r2SCAN+rVV10 predicts that TiO(CO3) (Pnma) has a magnetic moment of 0.00 μB per atom.
DFT (r2SCAN) predicts that YTi4N6 (Cmcm) has a magnetic moment of 0.00 μB per atom.
r2SCAN+rVV10 gives CaGaAlSe4 (P4/nbm) a volume per atom of 24.7 A^3/atom.
r2SCAN+rVV10 predicts that Bi2GeSe4 (R-3m) has a magnetic moment of 0.00 μB per atom.
r2SCAN+U+rVV10 predicts that Fe7Sb10O18Br8 (P-1) (remark: the magnetic order is undecided) has a magnetic moment of 0.28 μB per atom.
r2SCAN+rVV10 gives YRhOsS5 (C2/m) (remark: the magnetic order is undecided) a highest magnetic moment on any atom of 0.34 μB, a μ0M of 0.00 T, a modulus of the electron spin polarization P(EF) of 0.00 % and an energy advantage of parallel spin alignment over the best alternative arrangement of 0.0 meV per magnetic atom.
DFT (r2SCAN) gives CoRhIr2 (P4mm) a computed energy gap of 0.00 eV.
HSEsol predicts that VO (vanadium(II) oxide) (Pmmn) has a computed min. direct gap of 3.30 eV, a density ρ of 5.85 g cm⁻³ and an energy above the lowest-energy combination of other phases of -55 meV atom⁻¹. As measured, VO (Fm-3m) has a density of 5.6 g/cm³.